Calculated properties

NbAs in I41md, free-standing 0.59 nm thick (001) film, 4-atomic-layer slab, asymmetric termination, ordered N adsorption on the Nb-terminated top side at a coverage of 8.3 × 10¹⁴ atoms/cm²; PBEsol on rescaled r²SCAN geometries (remark: this method missed its lab check on elements' work functions); work function (mean of the top and bottom faces): 5.77 eV
AlN(10-10), with one OH on each top Al and one H on each top N, band of the O-H stretch of weakly hydrogen-bonded OH bonded to Al (6 modes per cell), 0.9 nm² cell; PBEsol; mean length of the stretching bonds: 0.977 Å
zincblende GaAs in F-43m, Si at an interstitial site (Si_i), each chemical potential set to the energy per atom of the pure element; HSE06 (remark: a lower state may be missing; the guest may have taken a host atom's site; not checked against measurements); formation energy with Fermi level at valence band top (charge 0): 4.59 eV
substitutional B (Si site) at the (011) twin boundary of NiSi in the MnP structure, areal solute density 1.51 atoms/nm²; PBEsol (remark: not checked against measurements); segregation energy from the same sort of site in bulk NiSi (negative if bound) (most stable site): -0.20 eV